Task: estimate the r2SCAN meta-GGA result for Sc5Ru4Ge (#123).
Answer: shear elastic modulus 59.6 GPa, modulus of elasticity 156 GPa, Poisson ratio 0.31, volumetric mass density 6.97 g cm⁻³, bulk modulus −V(∂P/∂V) 137 GPa and universal anisotropy 0.14

Q: What does r2SCAN meta-GGA give for Y3Au8Al3 (C2/m)?
A: The unscreened Drude plasma frequency ħω_p is 3.86 eV, the lowest of the three principal unscreened plasma energies is 3.21 eV, the lowest bulk plasmon energy is 12.00 eV, the plasmonic figure of merit −ε′/ε″ at 633 nm is 0.72, the total solar absorptance of an opaque surface is 34 % and the T_lum (film thickness 10 nm) is 31 %.